Calculated properties

Formula; Symmetry; Case; Method; Remark; Result
cyclo[CH2CH2CH2CH2CH2CH]* → cyclo[CH2CH2CH2CH2CHCH]* + H* on Ru/Si-terminated CsCl-type RuSi(110); -; -; r2SCAN+rVV10//rev-vdW-DF2; not checked against measurements; energy change of the surface reaction, each species adsorbed on its own 0.06 eV
CF4 adsorbed on freestanding monolayer h-BN; -; undissociated, 0.74 molecules/nm²; r2SCAN+rVV10; -; "nearest nonbonded approach of adsorbate F to surface B 3.15 Å; largest C-F bond length change upon adsorption -0.001 Å"
clean a-Al2O3 surface; -; HfCl4 adsorbed, simulation cell cross-section 1.11 nm²; r2SCAN+rVV10; one patch of a glass that a learned potential made; molecular adsorption energy (negative if bound) -3.08 eV
rearrangement of the cyclic adsorbate C(CH)CHCHCHCH to adsorbed CHCHCHCHCCH on the silicon-terminated (011) facet of PtSi in the b < a < c setting; -; -; RPBE//rev-vdW-DF2; -; ETS − EIS, with the adsorbed reactant as initial state 1.73 eV
gaseous BMeI2⁻; -; doublet, anion of: diiodo(methyl)borane; ωB97X-D3(BJ); -; "Hirshfeld atomic charge of B -0.15 e; q_Hirshfeld(CH₃) -0.23 e; charge on each iodine atom by Hirshfeld partitioning -0.31 e; B Hirshfeld spin population 0.65; CH3 spin population (Hirshfeld) 0.11; Hirshfeld spin population ρ_spin of each I 0.12"
SiOCH, modeled as methylated amorphous SiO2 with 2.8 Si-CH3 and 1.4 OH per nm²; -; "tricarbonyl(2,3-dimethylbutadiene)ruthenium adsorbed on a full inhibitor layer of acetic acid (bound by AcOH + OH* → C2H3O2* + H2O; 0.7 per nm²), 1.45 nm² supercell, gas pressure 10 Pa"; transition-state theory on ωB97M-V//r2SCAN+rVV10; "not checked against measurements; one patch of a glass that a learned potential made; the slab may have a lower form; with estimated vibrations"; lg θeq for molecular adsorption at 250 °C, with no reactions considered -8.9
diamond cubic Si; Fd-3m; Al on Si's site next to interstitial Fe, charge 0, spin 3/2, about Cs symmetry, nucleus: Fe with 9 Si at 2.45 to 2.80 Å and 1 Al at 2.46 Å, part of the defect and with the most spin; r2SCAN on HSE06 geometries; -; N↑ − N↓ in the atom's Voronoi cell 2.596 electrons
H interstitial in 10:1:1 (In:Ga:Zn) amorphous In-Ga-Zn oxide; -; sample #3 (177 atoms), Fermi level at the CBM, relative to ½H2; HSE06 (relaxed in HSE06); "a learned potential made the glass; not checked against measurements"; "E_form (q = +1, most stable site) -1.59 eV; defect formation energy at the lowest-energy site (q = -1, only the hydride counted for q = -1) 0.84 eV; defect formation energy at the lowest-energy site (q = -1, OH beside two trapped electrons) 0.63 eV"
aqueous oxidation of the Si-Si bond of Si(OSiH3)(SiH3)(OH)-SiH3 (a cluster model of silicon with oxygen) by peracetic acid; -; microsolvated by 3 additional H2O, c(etchant) = 1 mol/L, oxidation in multiple steps; r2SCAN-D4/SMD//B3LYP-D4; "this method missed its lab check; the change with temperature is unreliable"; base-10 logarithm of the per-bond Eyring rate in s⁻¹ at 80 °C and an etchant concentration of 1 mol L⁻¹ 3.3
interstitial H in amorphous In-Ga-Zn oxide (In:Ga:Zn = 3:2:1); -; -; DFT (r2SCAN); "a learned potential made the glass; not checked against measurements; in r2SCAN it would probably ionise first at some sites"; standard deviation over sites of the lowest single-hop migration barrier for H moving between metal atoms, charge state -1 0.38 eV
cubic calcium fluoride; -; molybdenum substituting for calcium; hybrid DFT (HSE06); this charge state isn't settled; "nearest-neighbour Mo–F distance, charge state +4 1.88 Å; off-centre displacement of the Mo atom at charge +4 0.03 Å; nearest-neighbour Mo–F distance, charge state +3 1.97 Å; off-centre displacement of the Mo atom at charge +3 0.02 Å; nearest-neighbour Mo–F distance, charge state +2 2.07 Å; off-centre displacement of the Mo atom at charge +2 0.00 Å"
clean (0001) facet of Ru; -; "reaction RuO4 → RuO3* + O* at a full inhibitor layer of methanesulfonic acid (bound by MeSO3H → CH3SO3* + ½ H2; 5.7 per nm²), less one molecule per cell,, simulation cell cross-section 1.57 nm²"; r2SCAN+rVV10; "not checked against measurements; from a constrained structure, not a true saddle; the inhibitors move aside, over an unknown barrier"; "ETS − E(separated reactants) -2.29 eV; reaction barrier from the adsorbed state 0.94 eV; ETS(inhibited) − ETS(uninhibited), each at its best site 2.97 eV"
fluorine-doped R3m InGaZnO4 with a dopant concentration of 1.4×10²¹ cm⁻³ (2.78% of the oxygen sites); -; crystal with Ga and Zn in separate layers, periodic array of neutral dopants, site beside 1 Ga and 3 Zn, at the undoped r2SCAN lattice, site symmetry m, no spin-orbit coupling; HSE06 on r2SCAN geometries; "not checked against measurements; another form is close in energy, and other methods may prefer it"; "ΔEV on doping (host-core aligned) -0.113 eV; spectral weight retained by the valence band edge 82 %; F-projected weight of the valence-band edge 0.2 %; conduction-band shift ΔEc relative to the undoped crystal, aligned at the host cores -0.214 eV; spectral weight retained by the conduction band edge 99 %; F share of the CB edge 0.4 %"
amorphous In-Ga-Zn oxide (In:Ga:Zn = 3:1:2); -; "Zn atom (bonded to 4 O; 2.54 Å from the defect) at interstitial H (charge +1; as a hydroxyl; nearest metals Zn at 2.5 Å, In at 2.7 Å, Ga at 2.8 Å, Ga at 3.0 Å and In at 3.1 Å)"; DFT (r2SCAN); "not checked against measurements; a learned potential made the glass; the structure isn't a minimum in HSE06; without the cell's charged background, about 0.2 eV higher per unit of positive charge; with the core hole its sign may differ"; "Zn 1s BE shift (initial state only) vs. mean Zn BE of the defect-free film 0.46 eV; Zn 1s binding energy shift in the initial-state approximation, relative to the same atom without the defect 0.35 eV"
the reaction Mo(CO)6(g) + Si2Cl6(g) + 3 H2(g) → MoSi2(s) + 6 CO(g) + 6 HCl(g); -; -; r2SCAN+rVV10//rev-vdW-DF2; this method missed its lab check, putting depositions too far uphill; "reaction energy (electronic) 8.34 eV; thermodynamic driving force as ΔG of reaction at 200 °C, each gas at 1 bar 3.17 eV; thermodynamic driving force as ΔG of reaction at 300 °C, each gas at 1 bar 2.17 eV; thermodynamic driving force as ΔG of reaction at 400 °C, each gas at 1 bar 1.18 eV"
cluster of 4 Sb atoms on Mo(110); -; not reacted with the substrate; DFT-PBEsol; "the same calculation in r2SCAN+rVV10 missed its lab check; a much lower form may have been missed"; energy of the heaped or upright form less the flat-lying form 4.54 eV